| crystal | space group | case | functional | remark | result |
|---|---|---|---|---|---|
| monoclinic HfO₂ | P2₁/c, No. 14 | substitutional Si impurity at the Hf site complexed with a substitutional C impurity at the O site, O site in a shell of 4 Hf, mean radius 2.20 Å, charge states +1 and 0 with net moments of 1 μB and 0 μB respectively | DD-r2SCAN | it has rearranged away from the named sites; one charge is never the lowest (negative U); such values missed their lab check | vertical emission energy if radiative (electron capture at charge +1) 1.26 eV; vertical photoionization energy (electron release from charge 0) 3.72 eV |
| 3C-SiC | F4̄3m, No. 216 | substitutional Cu impurity at the Si site, net spin moment: 2 μB for charge +1, 3 μB for charge 0 | HSE06 hybrid DFT | the spin is unsure; such energies were too low in their lab check | vertical emission energy if radiative (electron capture at charge +1) 1.86 eV; vertical photoionization energy (hole release from charge +1) 0.37 eV |
| beta-Ga2O3 | C2/m | Se on O's site, on the O site with 3 Ga neighbours at a mean 1.91 Å, net spin 1 μB at charge +1 and 0 μB at charge 0 | HISS | one charge is never the lowest (negative U); the host also self-traps holes; such values missed their lab check | vertical emission energy if radiative (hole capture at charge 0) 0.94 eV; vertical photoionization energy (hole release from charge +1) 3.12 eV |
| wurtzite GaN | P63mc | Fe on Ga's site next to interstitial F, net spin 3 μB at charge +1 and 4 μB at charge 0, in a metastable form at charge 0 | HISS | the same atoms are lower as another defect; may be a broken-symmetry spin state; the pair isn't bound at some charges; such values missed their lab check | vertical emission energy if radiative (electron capture at charge +1) 2.81 eV; vertical photoionization energy (hole release from charge +1) 1.24 eV |
| HfZrO4 | Pc | Y on Zr's site, net spin 2 μB at charge +1 and 1 μB at charge 0 | DD-r2SCAN | the same atoms are lower as another defect; such values missed their lab check | vertical emission energy if radiative (electron capture at charge +1) 4.21 eV |
| Si-I | - | C interstitial defect complexed with a substitutional Al dopant, overall spin moment 0 μB when the defect charge is +1, 1 μB when it is 0, metastable arrangement when it is +1 | HSE06 hybrid DFT | the same atoms are lower as another defect; one charge would lose its carrier to a band; such energies were too low in their lab check | vertical emission energy if radiative (electron capture at charge +1) 1.13 eV |
| theta-Al₂O₃ | - | Al vacancy defect, Al site type: 4 × O at mean 1.77 Å, spin polarization 2 μB at q = -1 and 1 μB at q = -2, metastable minimum used for q = -1 | r2SCAN meta-GGA | such energies were too low in their lab check | vertical emission energy if radiative (electron capture at charge -1) 3.81 eV; vertical photoionization energy (hole release from charge -1) 1.76 eV |
| zinc-blende GaAs | F-43m | Cu on Ga's site, net spin 1 μB at charge -1 and 0 μB at charge -2 | r2SCAN meta-GGA | such energies were too low in their lab check | vertical emission energy if radiative (electron capture at charge -1) 0.44 eV; vertical photoionization energy (electron release from charge -2) 0.58 eV; vertical emission energy if radiative (hole capture at charge -2) 0.38 eV; vertical photoionization energy (hole release from charge -1) 0.52 eV |
| ZnGaInO₄ | P2/m, No. 10 | F interstitial defect complexed with a F interstitial defect, ordered cations, spin moment of 1 μB in the -1 charge state and 0 μB in the -2 charge state, with the -2 state in a metastable geometry | HISS | one charge is never the lowest (negative U); such values missed their lab check | vertical emission energy if radiative (electron capture at charge -1) 0.20 eV; vertical photoionization energy (electron release from charge -2) 3.02 eV; vertical emission energy if radiative (hole capture at charge -2) 1.03 eV; vertical photoionization energy (hole release from charge -1) 3.84 eV |
| monoclinic ZrO₂ | P2₁/c, No. 14 | substitutional Se impurity at the O site, O site type: 3 × Zr at mean 2.09 Å, spin polarization 0 μB at q = +2 and 1 μB at q = +1, metastable minimum used for q = +2 | HSE06 hybrid DFT | it has rearranged away from the named sites; one charge is never the lowest (negative U); such energies were too low in their lab check | vertical emission energy if radiative (electron capture at charge +2) 0.62 eV; vertical photoionization energy (electron release from charge +1) 4.52 eV |
| wurtzite AlN | P6₃mc, No. 186 | N vacancy defect complexed with a substitutional Hf impurity at the Al site, net spin moment: 1 μB for charge +3, 0 μB for charge +2 | r2SCAN meta-GGA | the pair isn't bound at some charges; one charge would lose its carrier to a band; such energies were too low in their lab check | vertical emission energy if radiative (electron capture at charge +3) 3.90 eV; vertical photoionization energy (hole release from charge +3) 1.01 eV |
| zinc-blende CdTe | - | substitutional Mo impurity at the Cd site, net spin moment: 3 μB for charge +1, 4 μB for charge 0 | r2SCAN meta-GGA | such energies were too low in their lab check | vertical emission energy if radiative (electron capture at charge +1) 0.10 eV; vertical photoionization energy (electron release from charge 0) 0.64 eV; vertical emission energy if radiative (hole capture at charge 0) 0.53 eV; vertical photoionization energy (hole release from charge +1) 1.07 eV |